Calculated properties

With SevenNet-0 (machine-learned potential), we obtain for Fe₂PtNi (Pmmm) (biaxially strained by +2% in the (001) plane) a volume of 12.7 Å³/atom.